Calculations on Heusler Pd₂ZrIn with DFT (PBEsol) yield a ΔEf of -0.73 eV per atom.